DFT results

crystal; case; method; remark; energy difference between the two topmost valence bands at K [meV]; ⟨φ⟩_top − ⟨φ⟩_bottom (layer averages of the electrostatic potential at the atoms) [mV]
AbA–BcB stacking of bilayer WSSe with its S-W-Se sheets in S-to-S contact; out-of-plane pressure of 1 GPa, stacking labeled bottom to top, anions in uppercase; HSE06 on r2SCAN+rVV10 geometries; not checked against measurements; 80; -73.2